First-principles data

[r2SCAN] LiAgV₂O₄F₄ (No. 13): E(VB) − E(VB−1) = 0.00 eV
[r2SCAN] InTaSe₂ (No. 187): plasma energy ħω_p = 3.40 eV, root mean square (RMS) electron velocity on the Fermi surface = 4.53 ×10⁵ m/s, λ × ρ_0 = 20.8 ×10⁻¹⁶ Ω m², ħω_p,min = 2.74 eV, largest principal value of ω_p = 3.69 eV, figure of merit ρλ along the optimal transport axis = 17.6 ×10⁻¹⁶ Ω m²
[r2SCAN] GdCoSi₂ (No. 63): E_f = -0.72 eV/atom
[r2SCAN] EuGaAl3 (I4mm): E_f = -0.41 eV/atom
[r²SCAN+rVV10 shifted to the HSE06 gap] K₂SnP₂ (No. 72): refractive index in the long-wavelength limit = 2.41, optical permittivity ε_opt = 5.80, n(589 nm) = 2.66, birefringence in the long-wavelength limit = 0.301, refractive-index anisotropy at 589 nm = 0.369, photon energy at which the direct absorption coefficient reaches 1 μm⁻¹ = 2.49 eV
[r²SCAN+rVV10] K₃Na₂TlCl₆ (No. 12): calculated direct band gap = 4.38 eV, calculated fundamental gap including spin–orbit effects = 4.13 eV
[r2SCAN] TiNb2AuN (P4/mmm): C_abs/V of a small sphere in water (400–700 nm) = 13 μm²/μm³, C_abs/V of a small sphere in water (700–1350 nm) = 4.1 μm²/μm³
[r2SCAN] Pd₂AuGa (No. 123): principal EFG component V_zz at the Pd site = -7.91 ×10²¹ V/m², asymmetry parameter of the electric field gradient at Pd = 0.20, magnitude of C_Q(Pd) = 126 MHz, highest NQR transition frequency for Pd = 37.6 MHz, principal EFG component V_zz at the Ga site = -1.62 ×10²¹ V/m², asymmetry parameter of the electric field gradient at Ga = 0.00
[r2SCAN] alpha-SrCr₂O₄: Curie–Weiss temperature = -246 K
[r2SCAN] CaMoO₄ (No. 12): occupation n_4d per Mo atom = 3.4, DOS-weighted average of E − E_VBM over occupied Mo 4d states = -3.35 eV, occupation n_2p per O atom = 4.9, DOS-weighted average of E − E_VBM over occupied O 2p states = -1.66 eV
[r²SCAN+rVV10] Mg(HF)₂(AsF₆)₂ (No. 2): E_f = -2.42 eV/atom
[r2SCAN] ScRhInAl₄ (No. 123): occupation n_3d per Sc atom = 2.1, centroid of the occupied Sc 3d PDOS (E_F = 0) = -2.08 eV, occupation n_4d per Rh atom = 8.5, centroid of the occupied Rh 4d PDOS (E_F = 0) = -3.62 eV, occupation n_5s per In atom = 1.0, centroid of the occupied In 5s PDOS (E_F = 0) = -6.48 eV
[r2SCAN] MnPdPtGa (No. 119): magnitude of C_Q(Pd) = 45.7 MHz, highest NQR transition frequency for Pd = 13.5 MHz, principal EFG component V_zz at the Ga site = 0.30 ×10²¹ V/m², asymmetry parameter of the electric field gradient at Ga = 0.00, magnitude of C_Q(Ga) = 1.22 MHz, highest NQR transition frequency for Ga = 0.610 MHz
[r²SCAN+rVV10 shifted to the HSE06 gap] NdHoCl₃ (No. 12): refractive index in the long-wavelength limit = 2.76, optical permittivity ε_opt = 7.61, n(589 nm) = 2.51, birefringence in the long-wavelength limit = 0.371, refractive-index anisotropy at 589 nm = 1.243, photon energy at which the direct absorption coefficient reaches 1 μm⁻¹ = 1.26 eV
[r2SCAN] Ti₅Re₄Rh (No. 123): CIELAB lightness L* = 77, CIELAB a* (+ red, − green) = 1, b* (CIELAB color) = 2, CIELAB chroma C* = 2
[r2SCAN] Cs₆Au₅Br (No. 12): ΔE_hull = 55 meV per atom, E_coh per atom = 2.47 eV/atom, calculated density = 5.33 g/cm³, formation energy E_f calculated with spin–orbit coupling (SOC) = -0.534 eV/atom